DFT results

Within PBE, 3C-SiC (F-43m) (remark: doubtful: it includes the strain energy of another functional's geometry) is found to have a ΔE_f of -0.27 eV atom⁻¹. In experiments on it, the formation enthalpy is -0.325 eV/atom (3C, 298 K).